First-principles data

When CuRbSe (P-6m2, #187) is calculated with SevenNet-l3i5 (machine-learned potential), the bulk elastic modulus is 35 GPa. When MgZr3O (Pm-3m) is calculated with LDA, the bulk elastic modulus is 135 GPa.